Simulation summary

Task: estimate the r²SCAN+rVV10 result for a substrate-free film of 10 cation planes cut parallel to (110) from a halite-type GaN crystal (Fm-3m) (2×2 supercell, 3 H$_{2}$O adsorbed on each surface per 50 Å² cell) (remark: not checked against measurements; the film's outer layers changed phase).
Answer: average M–NH$_{2}$ bond length for surface NH$_{2}$ coordinated to 2 cations 1.98 Å, ⟨q$_{Bader}$⟩ of μ_2-NH$_{2}$ at the surface -0.51 e, avg. bond length of surface O (CN = 2) 1.81 Å, average net atomic charge (Bader) of surface oxygen with 2 cation neighbors -1.29 e, avg. bond length of surface O (CN = 4) 2.01 Å and average net atomic charge (Bader) of surface oxygen with 4 cation neighbors -1.32 e